RPBE at r2SCAN's lattice gives Be on Ga's site next to S on O's site in β-Ga2O3 (C2/m) (charge +3, at a 6-fold site of Ga and a 4-fold site of O, C1 but nearly Cs symmetry) (remark: the structure may be metastable in r2SCAN) a mean separation of the defect's sulfur atom from 2 neighbouring oxygen atoms of 1.595 Å and a smallest bond length r(Be–O) at the defect centre of 1.579 Å.